| compound | case | method | remark | length of the new Hf-O bond in the product [Å] |
|---|---|---|---|---|
| a-SiO2 in the dried state (surface concentration of free OH: 1.4/nm²) with Si sites that are strained and exposed | reaction O-H* + HfCl4 → O-HfCl3* + HCl, 1.45 nm² of surface per supercell | r2SCAN+rVV10 | one patch of a glass that a learned potential made; the slab has a lower form | 1.90 |